Within r2SCAN, ThCr2Si2-type PrNi$_2$As$_2$ (I4/mmm, tetragonal) is found to have a distance between the nearest nickel and arsenic atoms of 2.35 Å and a distance between the nearest praseodymium and arsenic atoms of 3.20 Å.

Within r2SCAN, TiRh$_4$Zn$_3$ (I4/mmm, tetragonal) is found to have a distance between the nearest rhodium and zinc atoms of 2.58 Å and a distance between the nearest titanium and rhodium atoms of 2.61 Å.

Mg$_3$NiGa$_3$ (C2/m, monoclinic) was studied in r2SCAN, where its distance between the nearest nickel and gallium atoms equals 2.34 Å, its shortest Ga–Ga distance equals 2.52 Å, its distance between the nearest magnesium and gallium atoms equals 2.71 Å and its distance between the nearest magnesium and nickel atoms equals 2.79 Å.

NaH$_2$ICl$_8$ (C2/m, monoclinic) was studied in r²SCAN+rVV10, where its distance between the nearest hydrogen and chlorine atoms equals 1.30 Å, its distance between the nearest iodine and chlorine atoms equals 2.48 Å and its distance between the nearest sodium and chlorine atoms equals 2.76 Å.

Within r2SCAN, TiNb2 (I4/mmm) is found to have a shortest Nb–Nb distance of 2.79 Å and a distance between the nearest titanium and niobium atoms of 2.87 Å.

NaGeVSe$_3$ (P2$_1$/m, monoclinic) was studied in r²SCAN+rVV10, where its distance between the nearest germanium and selenium atoms equals 2.47 Å, its distance between the nearest vanadium and selenium atoms equals 2.47 Å and its distance between the nearest sodium and selenium atoms equals 2.86 Å.

CsNpVI$_6$ (P312, trigonal) was studied in r²SCAN+U+rVV10, where its distance between the nearest vanadium and iodine atoms equals 2.88 Å, its distance between the nearest neptunium and iodine atoms equals 3.11 Å and its distance between the nearest cesium and iodine atoms equals 3.77 Å.

La$_2$Fe$_2$C$_3$ (C2/m, monoclinic) was studied in r2SCAN, where its distance between the nearest iron and carbon atoms equals 1.85 Å and its distance between the nearest lanthanum and carbon atoms equals 2.60 Å.